First-principles data

PbK2GeO4 (C2) by DFT (r2SCAN) => K-site bond length averaged over the 4 nearest neighbours 2.772 Å
ordered Sn0.4Si0.1Ge0.5 (R3m) by DFT-PBEsol => volume 27.1 Å³ per atom
ordered AlSe0.5S0.5 (P-6m2), at the lattice parameters of Ga2SeS by PBE+D3(BJ) => calculated band gap 1.07 eV
ordered Sn0.5Si0.5C (P-4m2), under uniaxial strain of -0.8% in the [100] direction by DFT-PBE => cell parameter along the c axis 4.776 Å, crystal density 5.408 g/cm^3, avg. NN distance rNN 1.992 Å, shortest Si nearest-neighbour distance 1.935 Å, maximum distance from Si to its first-shell neighbors 1.943 Å, average lateral strain 0.150 %
Cd4Mg2Se3Te3 (P3m1) by DFT (r2SCAN) (remark: doubtful: the differences between the cells may be largely numerical noise or rounding) => conduction-band effective mass 0.15 m_0
SnRb2As2 (Ibam), at the lattice parameters of Cs2SnAs2 by HSE06@PBE => calculated direct band gap 1.347 eV
HgSn2SeTe2 (P-3m1), -1% equibiaxial strain in (0001) by DFT-PBE => a-axis length 4.376 Å, cell parameter along the c axis 10.70 Å, crystal density 7.222 g/cm^3, avg. NN distance rNN 3.074 Å, shortest Hg nearest-neighbour distance 3.111 Å, maximum distance from Hg to its first-shell neighbors 3.111 Å
ZrHf2N2 (R-3m) by DFT-PBEsol (remark: doubtful: it includes the strain energy of another functional's geometry) => ΔEf -1.79 eV per atom
Ag2NiSn (Pm) by MACE-MPA-0 (machine-learned potential) (remark: without LO-TO splitting) => maximum zone-center phonon frequency (no LO-TO splitting) 170 cm^-1
ordered NbSe0.5S0.5 (P-6m2) by PBEsol+SOC => density of electronic states g(E) within roughly 0.2 eV on either side of the Fermi level 0.718 states/eV per atom, mean Fermi speed 4.637 10⁵ m/s
W3MoSe8 (Pmm2), at 3 GPa by PBE+D3(BJ) (remark: doubtful) => conduction-band effective mass 0.67 m_0
CsCl-type InSe by DFT (LDA) => mean Fermi speed 7.649 10⁵ m/s